Calculated properties

## TiN(100) (clean surface), inhibitor layer of benzoic acid (bound by PhCOOH → C7H5O2* + ½ H2), 0.6 molecules per nm² in a 1.78 nm² surface cell
r2SCAN+rVV10 results
remark: its electronic state is in doubt
mean oxygen-titanium bond length to the surface: 2.11 Å
mean q_B of the largest adsorbed fragment of each molecule: -0.84 e
μ_cell(inhibited) − μ_cell(uninhibited), positive for the positive end outward: -0.20 e Å